Calculated properties

Within DFT-PBE, Mo2HfSrP6 (Pma2, #28) (+1.5% equibiaxial strain in (001), other strain components zero) is found to have a near-Fermi-level density of states (DOS, window half-width ≈ 0.4 eV) of 0.418 states/eV per atom.
AlSc2N3 (C2/m, #12) was studied in DFT (LDA), where its directionally averaged hole effective mass (harmonic mean) equals 0.306 m0.
Within SevenNet-l3i5 (machine-learned potential), VTiO4 (P-421m, #113) (+3% strain applied along the [110] axis) is found to have an average volume per atom of 10.7 Å^3/atom.
Within optB88-vdW, WPtSe4 (P2/m, #10) is found to have a near-Fermi-level density of states (DOS, window half-width ≈ 0.2 eV) of 0.557 states/eV per atom.
Within DFT-PBEsol, a sheet of Ge is found to have a workfunction of 4.62 eV.
Within PET-MAD-S 1.6 (machine-learned potential), Sn3STe2 (I4/mmm, #139) is found to have an enthalpy of formation of -0.28 eV per atom.
SnGeSe4 (P-3m1, #164) (+2.4% strain applied along the [0001] axis) was studied in rev-vdW-DF2, where its near-Fermi-level density of states (DOS, window half-width ≈ 0.2 eV) equals 0.311 states/eV per atom, its strain energy equals 0.744 meV per atom and its uniaxial stress (tension positive) equals 0.391 GPa.
Within DFT (LDA), Ti3GeO4 (Imm2, #44) is found to have a near-Fermi-level density of states (DOS, window half-width ≈ 0.2 eV) of 0.432 states/eV per atom.
Within SevenNet-0 (machine-learned potential), Hf2AlKO6 (P4/mmm, #123) is found to have a softest optical mode frequency at q = 0 (negative if unstable) of -332.4 cm^-1.
Within SCAN, Nb2ZrHfO8 (C222, #21) (remark: doubtful: it includes the strain energy of another functional's geometry) is found to have an enthalpy of formation of -3.24 eV per atom.
Within PET-OMat-S (machine-learned potential), SnPd4N4 (P-43m, #215) is found to have an enthalpy of formation of 0.97 eV per atom.
InCuAg (Cm, #8) (+3% equibiaxial strain in (001), other strain components zero) was studied in DFT-r2SCAN, where its near-Fermi-level density of states (DOS, window half-width ≈ 0.4 eV) equals 0.244 states/eV per atom, its strain energy equals 17.71 meV per atom and its average of the two in-plane principal stresses (tension taken as positive) equals 5.122 GPa.